Simulation summary

We ran HSE on hexagonal ZrNb2N3 (P-6m2) and found that its volume is 10.9 Å³/atom.
We ran HSE on rhombohedral CoNiGe2Si2 (R-3m) and found that its density of states within about 0.2 eV of the Fermi level is 0.149 states/eV per atom.
When triclinic Lu3AgO6 (P-1) is calculated with r²SCAN+rVV10 (remark: doubtful), the hole mass (harmonic mean over directions) is 1.476 m_e.
When rhombohedral AgF3 (R-3c) is calculated with r²SCAN, the highest zone-centre vibration of the computed cell is 553.6 cm⁻¹.
When Al3PAs2 (P63mc) (-1% uniaxial strain along [1-100]) is calculated with r²SCAN, the mean transverse strain is 0.242 %.
When RaCd2Sb2 (P-3m1) is calculated with LDA+SOC, the density of states within about 0.2 eV of the Fermi level is 0.039 states/eV per atom.
We ran PET-OMAD-S (machine-learned potential) on trigonal In4Al2PBi5 (P3m1) and found that its lowest optical phonon at the zone centre (negative if imaginary) is 17.73 cm⁻¹.
When Li4Cl3Br (Pm-3m) (+2.4% biaxial strain in the (001) plane) is calculated with HSE (remark: without LO-TO splitting), the highest zone-center phonon is 319 cm-1.
We ran GGA-PBEsol on tetragonal Hf2TiSb (P4/mmm) and found that its bulk modulus is 122 GPa.
We ran WC on cubic Li3Cu (Fm-3m) and found that its theoretical band gap is 0.00 eV.
When tetragonal SrCa3S4 (P4/mmm) is calculated with PET-OMAD-S (machine-learned potential), the shear modulus (Hill average) is 37.66 GPa, the Young's modulus (Hill average) is 92.54 GPa, the elastic constant C11 is 104.3 GPa, the elastic constant C12 is 45.40 GPa, the elastic constant C13 is 20.79 GPa and the elastic constant C33 is 128.9 GPa.
When hexagonal Sr2Ge3Al (P-6m2) is calculated with r²SCAN-L, the volume is 25.4 Å³/atom.
When tetragonal Mg3BN3 (P4/mmm) (under biaxial strain of -1.5% in the (001) plane) is calculated with PET-OMat-S (machine-learned potential), the energy relative to the unstrained cell is 3.885 meV/atom and the mean in-plane stress, positive in tension is -3.941 GPa.
When trigonal Sr3S2Se (P-3m1) is calculated with HSE, the electron effective mass is 0.40 m_e.
When orthorhombic HfGeO4 (Cmmm) (under biaxial strain of +3% in the (001) plane) is calculated with GGA-PBEsol, the lowest optical phonon at the zone centre (negative if imaginary) is 143.1 cm⁻¹.
When hexagonal PdCu2Sn2 (P-6m2) is calculated with rVV10, the formation energy is -0.08 eV/atom.